- Ni2Al3 (P-3m1), He migration by the interstitial mechanism, at the highest saddle for diffusion within the (001) plane, He next to 2 Al and 2 Ni, host Al displaced off the lattice sites: r2SCAN meta-GGA nearest He–Al separation 1.82 angstrom, nearest He–Ni separation 2.08 angstrom, distance from He to the nearest ideal Al lattice site (vacant) 1.14 angstrom, He jump distance 4.00 angstrom